DFT results

compound	space group	method	shortest Fe–O bond length [Å]	shortest Cs–O bond length [Å]
Cs9Fe2O8	C2/c, #15	r2SCAN+U	1.87	2.86